First-principles data

Calculations on thallium cadmium mercury selenide (Tl4CdHgSe4) (P2/m, no. 10) with DFT (r2SCAN) yield an electron effective mass of 0.32 m_0. Calculations on Al1 Ga1 Mg1 S3 Te1 (P1, no. 1) with SCAN+rVV10 yield an electron effective mass of 0.32 m_0. Calculations on Br2 Nb1 O1 (P-1, no. 2) with DFT-LDA yield an electron effective mass of 0.80 m_0. With DFT-LDA, we obtain for cesium potassium palladium hydride (CsKPdH2) (I4mm, no. 107) an electron effective mass of 0.33 m_0. Calculations on Cu2Ga4P2Se3S (C2) with DFT (r2SCAN) yield an electron effective mass of 0.12 m_0. Calculations on S1 Te2 Zn3 (Imm2, no. 44) with WC yield an electron effective mass of 0.11 m_0. Calculations on As1 Na3 P1 Sb1 Sr3 (P-6, no. 174) with hybrid DFT (HSE06) yield an electron effective mass of 0.17 m_0. With DFT (r2SCAN), we obtain for Cd1 Pb4 S2 Se1 Te2 (C2/m, no. 12) (remark: doubtful) an electron effective mass of 0.22 m_0. Calculations on As1 Ge1 Mg1 P1 (I212121, no. 24) with HSE12 (remark: doubtful) yield an electron effective mass of 0.31 m_0. With DFT-LDA, we obtain for a sheet of HfS2 (R-3m) (3 layers) an electron effective mass of 0.37 m_0. With r2SCAN+D3(BJ), we obtain for Hf1 S4 Se2 Ti1 Zr1 (Cm, no. 8) (remark: doubtful) an electron effective mass of 0.76 m_0. With BLYP, we obtain for Cd4HgS3Te2 (Cm) (remark: doubtful: the gap is so narrow that the bands may be inverted) an electron effective mass of 0.05 m_0. Calculations on a sheet of MgPSe3 (R-3) (1 layer) with HSE06+D3 (remark: doubtful: two programs disagree under rVV10) yield an electron effective mass of 0.41 m_0. With DFT (PBEsol), we obtain for Mg2Cd4SSe5 (P1) an electron effective mass of 0.13 m_0. Calculations on gallium telluride (Ga2Te5) (C2/m, no. 12) with DFT-LDA (remark: doubtful: the gap is so narrow that the bands may be inverted) yield an electron effective mass of 0.37 m_0. With DFT (PBEsol), we obtain for calcium lanthanum silver selenide (CaLaAgSe3) (P21/m, no. 11) an electron effective mass of 0.46 m_0. With hybrid DFT (HSE06), we obtain for scandium thallium sulfide (ScTl5S4) (C2/m, no. 12) an electron effective mass of 0.35 m_0. Calculations on Bi4 S2 Se1 Te3 (Cm, no. 8) with r2SCAN+D3(BJ) yield an electron effective mass of 0.13 m_0. Calculations on Pb6 S5 Te1 (C2/m, no. 12) with DFT (r2SCAN) (remark: doubtful) yield an electron effective mass of 0.17 m_0. With DFT (PBEsol), we obtain for sodium scandium niobium nitride (NaSc2NbN4) (Fmm2, no. 42) (remark: doubtful) an electron effective mass of 1.84 m_0. With HSEsol, we obtain for WMoSeTe3 (Pmn21) an electron effective mass of 0.53 m_0. With DFT (PBEsol), we obtain for zirconium titanium nickel germanide (ZrTiNi2Ge2) (R3m, no. 160) an electron effective mass of 0.78 m_0. Calculations on a two-dimensional crystal of Ag1 B1 Se2 (P-1, no. 2) (1-layer) with v2-sregTM yield an electron effective mass of 0.58 m_0. With DFT (PBEsol), we obtain for magnesium zinc telluride (Mg3ZnTe4) (Cm, no. 8) an electron effective mass of 0.16 m_0. Calculations on rubidium silver rhodium chloride (Rb2AgRhCl6) (P-3m1, no. 164) with DFT-LDA yield an electron effective mass of 1.30 m_0. With SCAN+rVV10, we obtain for Cs2 K1 Li3 O12 Se3 (Imm2, no. 44) an electron effective mass of 0.62 m_0. With DFT (r2SCAN), we obtain for RuSbAs (P21/c) an electron effective mass of 0.72 m_0. Calculations on iron tantalum niobium sulfide (FeTaNbS6) (P1, no. 1) with r2SCAN+D3(BJ) yield an electron effective mass of 1.01 m_0. Calculations on barium strontium vanadium oxide (BaSr2V2O8) (R3m, no. 160) with MS0 yield an electron effective mass of 2.12 m_0. With DFT-LDA, we obtain for Cd1 Mg1 S2 Se1 Zn1 (C2, no. 5) an electron effective mass of 0.15 m_0. Calculations on Cd3 Pb1 Se2 Te2 (Amm2, no. 38) with DFT (r2SCAN) yield an electron effective mass of 0.37 m_0. With DFT (PBEsol), we obtain for strontium bismuth fluoride (SrBiF5) (C2/c, no. 15) an electron effective mass of 1.30 m_0.